Calculated properties

gaseous AlMe(NH3), name: ammine(methyl)aluminium; ωB97M-V//ωB97X-D3(BJ); energy of the optimised cation relative to the vertically ionised molecule: -0.31 eV
tantalum(III) nitride (TaN) (P-6m2, no. 187), point defect Mo<sub>Ta</sub>, Δμ<sub>i</sub> ≤ 0 and vacancy E<sub>f</sub> ≥ 0 as the only bounds on the rich limits, no limits from other compounds; DFT-r2SCAN (remark: not checked against measurements); Mo impurity formation energy in the Ta-rich limit, referenced to bulk Mo: 1.52 eV; Mo impurity formation energy in the N-rich limit, referenced to bulk Mo: -1.14 eV